* Au2CrO2 in P-3m1, +0.5% biaxial strain in the (0001) plane: WC spin polarisation near the Fermi level 86.75 %, largest local spin magnetic moment μ_spin 2.374 μ_B
* TaMoS3Te in P3m1, +2% biaxial strain in the (0001) plane: r2SCAN+D3(BJ) spin polarisation near the Fermi level -21.87 %, largest local spin magnetic moment μ_spin 0.354 μ_B, elastic strain energy 9.566 meV per atom, mean biaxial stress (tension positive) 3.809 GPa